Computed values

formula & symmetry & system & method & remark & result \\
\hline
reaction SiF$_{2}$BrI⁺(g) → SiF$_{2}$Br(g) + I⁺(g) & - & - & ωB97M-V//ωB97X-D3(BJ) & not checked against measurements & fragmentation energy at 0 K 3.42 eV \\
amorphous 2:2:1 indium-gallium-zinc oxide & - & In atom (bonded to 6 O at 2.17 to 2.22 Å), quenched, defect-free, sample ID 7 & r2SCAN with semicore states & such values missed their lab check, which had only other elements; a learned potential made the glass & ¹¹⁵In quadrupolar coupling constant C_Q 67 MHz \\
β-Si$_{3}$N$_{4}$ & P6$_{3}$/m & N monovacancy complexed with C on the N site, charge +1, spin 1/2, on the N site with 3 Si at a mean 1.74 Å and the N site with 3 Si at a mean 1.74 Å, about C1 symmetry, nucleus: N with 3 Si at 1.72 to 1.74 Å, 2.8 Å from the atom with the most spin & HSE06 & this charge is never the stable one & ¹⁴N Fermi contact hyperfine constant 6.66 MHz; axial part b of the ¹⁴N hyperfine interaction (A∥ = a$_{iso}$ + 2b) 1.45 MHz; ¹⁴N NQCC -2.12 MHz; quadrupolar asymmetry parameter η$_{Q}$ 0.31; Voronoi spin population of the atom 0.026 electrons; N$_{s}$↑ − N$_{s}$↓ in the atom's PAW sphere 0.003 electrons \\
amorphous SiO$_{2}$ surface model (OH coverage = 4.1 nm⁻²) & - & band of the rock of CH3 bonded to Si (mixed with the antisymmetric Si-C stretch of CH3 bonded to Si; the 3rd highest in wavenumber of 3 such; one mode per cell) at the reacting site before the step O-H* + O-SiMe2(NMe2)* → (O)2SiMe2* + HNMe2 (earlier: SiMe2(NMe2)2 binds at O-H and loses NMe2 as HNMe2), supercell cross-section 1.5 nm² & r2SCAN+rVV10 & not checked against measurements; one small patch, and a learned potential made the glass & out-of-plane IR intensity per cell 0.0 km/mol \\